Calculated properties

Mg5Si (space group P-3m1)
functional: r²SCAN
V/N: 22.5 Å^3/atom

CsLaFe12O20 (space group F23)
functional: r2SCAN+U
magnetic moment per atom: 0.00 μB per atom

Ta3N3SeS2 (space group C2/m)
functional: B3LYP
theoretical band-gap energy: 1.70 eV

Rh9Zr2Sc5Y4B16 (space group P-6m2)
functional: the RPA on formation and cohesion (on r2SCAN's orbitals)
cohesive energy in the random-phase approximation: 6.09 eV per atom

SrTi3O4 (space group Cmcm)
functional: r2SCAN+U
V/N: 12.4 Å^3/atom

BeRuFe3V2Si (0 0 1) (space group Pmm2), spin polarisation off
functional: r²SCAN
E_surf: 3.56 J m⁻²

Ti3Mn2Si3 (space group P63/mcm), (10-12) surface
functional: r²SCAN
E_surf: 2.11 J m⁻²

Ta3Al3Bi4 (space group Cm)
functional: r2SCAN+rVV10
enthalpy of formation: -0.10 eV per atom

Cu3PdSbSe5 (space group P212121)
functional: HSE06+D3
theoretical direct band gap: 0.69 eV
theoretical density: 6.80 g/cm³

HfNi2BaO6 (space group C2)
functional: r2SCAN+U
largest atom-resolved magnetic moment: 1.67 Bohr magnetons
saturation magnetization: 0.00 T
energy advantage of parallel spin alignment over the best alternative arrangement: -1 meV per magnetic atom

Cu5InSe4 (space group P1)
functional: r2SCAN+rVV10
magnetic moment per atom: 0.00 μB per atom

Mg2Si5N8 (space group Cc)
functional: r²SCAN
magnetic moment per atom: 0.00 μB per atom

ZrTa2C2 (space group R-3m), no spin
functional: r²SCAN
theoretical density: 11.73 g/cm³
E_coh per atom: 8.20 eV per atom
DOS at the Fermi level: 0.187 per eV per atom

Co5Ni2 (space group C2/m)
functional: r²SCAN
largest atom-resolved magnetic moment: 1.98 Bohr magnetons
saturation magnetization: 1.65 T
absolute DOS spin polarization at EF: 67 %
energy advantage of parallel spin alignment over the best alternative arrangement: 109 meV per magnetic atom

WInBiSe5 (space group P-1)
functional: r2SCAN+rVV10
enthalpy of formation: -0.53 eV per atom

Ba2La4Al3Ti2WO18 (space group P-3)
functional: HSE
largest atom-resolved magnetic moment: 1.16 Bohr magnetons
saturation magnetization: 0.10 T

Mg3BiO5 (space group P1)
functional: r2SCAN+rVV10
magnetic moment per atom: 0.00 μB per atom

Be4SiN4 (0 1 0) (space group Pmm2)
functional: r²SCAN
E_surf: 1.40 J m⁻²

LiSm2YTe5 (space group C2/c)
functional: r²SCAN
theoretical density: 5.68 g/cm³
energy relative to competing phases: 0 meV per atom

NbBeB (space group P-6m2)
functional: r²SCAN
enthalpy of formation: -0.71 eV per atom

Zr2PbO2 (space group I4/mmm)
functional: GGA-PBEsol
magnetic moment per atom: 0.00 μB per atom

Na2NbSe3 (space group P-31m), bands: r2scan, kelvin: 300
functional: r2SCAN+DMFT on the frontier bands at 300 K
instantaneous local magnetic moment along one axis from DMFT on the frontier bands: 1.02 Bohr magnetons

BeSO4 (space group I-4)
functional: r²SCAN
enthalpy of formation: -1.98 eV per atom
lab value: formation enthalpy = -288.05 kcal/mol (α, 298 K)

InRhRuSb4 (space group P21/c)
functional: r2SCAN+rVV10
V/N: 22.4 Å^3/atom

Li2B3O4N (space group Cmc21)
functional: r²SCAN
G-modulus: 72 GPa
Young's modulus: 192 GPa

Mg7Rh4Sb7 (space group R3), no spin
functional: r2SCAN+rVV10
enthalpy of formation: -0.49 eV per atom

RhAuS2 (01-12) (space group R-3m)
functional: r²SCAN
VBM depth below vacuum: 5.73 eV

lithium nitrate (LiNO3) (space group P4332)
functional: GW (G0W0@r2SCAN)
theoretical band-gap energy: 9.28 eV

MnMo3 (space group P4/mmm)
functional: r²SCAN
V/N: 15.0 Å^3/atom

V3O5F (space group Pmn21)
functional: classical Monte Carlo in a field (on HSE06's couplings and r2SCAN+U's moments)
maximum volumetric magnetic entropy change for a field change of 5 T: 40 mJ/(cm³ K)
ΔS_max magnitude (0–5 T): 8.9 J/(kg K)

YCu3O6 (space group C2/c)
functional: PET-MAD, harmonic, on a structure that the potential relaxed and DFT didn't
lowest Γ-point optical phonon frequency from a machine-learned potential (negative if imaginary): 83 1/cm
maximum phonon frequency at Γ from a machine-learned interatomic potential (no NAC): 707 1/cm
lowest cell-doubling zone-boundary phonon frequency (MLIP, imaginary modes shown as negative): 54 1/cm
most negative phonon frequency (MLIP, 0 if no imaginary modes): 0 1/cm
maximum phonon frequency (machine-learning potential): 707 1/cm
average phonon frequency from a machine-learning interatomic potential: 362 1/cm

YNiRuIrPdZn (space group Cm)
functional: r²SCAN
theoretical density: 10.91 g/cm³
energy relative to competing phases: 94 meV per atom
E_coh per atom: 5.08 eV per atom
DOS at the Fermi level: 0.65 per eV per atom